Compound & Symmetry & Method & Theoretical electronic band gap [eV] & experiment \\
\hline
Al$_{6}$AuY$_{2}$Ge$_{4}$ & R$\bar{3}$m & r2SCAN & 0.00 & - \\
C$_{16}$H$_{16}$CuN$_{2}$O$_{5}$ & P$\bar{1}$ & HSE06 & 3.80 & - \\
Cu$_{2}$RbI$_{3}$ & Pnma & HSE06 & 3.62 & - \\
defect stannite cadmium indium telluride & - & HSE06 & 1.35 & CdIn2Te4 (I-4): band gap 1.15 eV (293 K, indirect, unpolarized, optical absorption) \\
LaSrAsSe & R3m & r2SCAN+rVV10 & 1.11 & - \\
ZnCuSrF$_{6}$ & C2 & HSE06 & 4.76 & - \\
In3CrF6 & Fm-3m & HSE06 & 2.49 & - \\
Co3Ga & P63/mmc & HSE06 & 0.00 & - \\